DFT results

Cr(i) in 4H-carborundum (P63mc, no. 186) (4H structure, +1 charge state, spin moment 1 μB, carrier scattering excluded, n_def = 1×10²⁰ cm⁻³, isotropic average) was studied in PBEsol (partly with r²SCAN force constants) + T-matrix and Boltzmann transport (remark: the same calculation in r2SCAN missed its lab check on dopants that give free carriers; the defect's scattering is probably a little low; leaves out scattering by the defect's spin or reorientation), where its thermal conductivity (lattice part, 200 K) equals 370 W m⁻¹ K⁻¹, its thermal conductivity (lattice part, 400 K) equals 158 W m⁻¹ K⁻¹ and its thermal conductivity (lattice part, 600 K) equals 106 W m⁻¹ K⁻¹. Within HSE06 (partly with r²SCAN force constants) + T-matrix and Boltzmann transport, Cr(i) in wurtzite aluminium nitride (P63mc, no. 186) (charge state +3, 3 unpaired electrons, free-carrier scattering neglected, defect concentration 1 × 10²⁰ cm⁻³, directionally averaged) (remark: the same calculation in r2SCAN missed its lab check on dopants that give free carriers; the defect's scattering is probably a little low; leaves out scattering by the defect's spin or reorientation) is found to have a thermal conductivity (lattice part, 200 K) of 211 W m⁻¹ K⁻¹, a thermal conductivity (lattice part, 400 K) of 109 W m⁻¹ K⁻¹ and a thermal conductivity (lattice part, 600 K) of 78.4 W m⁻¹ K⁻¹. Fe(Al) in zinc-blende aluminium phosphide (neutral defect with 5 unpaired electrons, concentration 1 × 10²⁰ cm⁻³) was studied in HSE06 (partly with r²SCAN force constants) + T-matrix and Boltzmann transport (remark: the same calculation in r2SCAN missed its lab check; leaves out scattering by the defect's spin or reorientation), where its thermal conductivity (lattice part, 200 K) equals 93.8 W m⁻¹ K⁻¹, its thermal conductivity (lattice part, 400 K) equals 48.9 W m⁻¹ K⁻¹ and its thermal conductivity (lattice part, 600 K) equals 33.4 W m⁻¹ K⁻¹.